Simulation summary

Crystal; Symmetry; Method; Energy of mixing from Ag2CdGeSe2Te2 and Cu2CdGeSe2Te2 in the C2 structure [meV/atom]
CuAgCdGeSe2Te2; P1, No. 1; PET-MAD-S 1.6+D3(BJ) (machine-learned potential); -0.286